DFT results

| Crystal | Symmetry | Case | Method | Volume [Å³ per atom] |
|---|---|---|---|---|
| zinc-blende GaBi | F-43m | +1.6% uniaxial strain along [001] | PBEsol+D3(BJ) | 30.6 |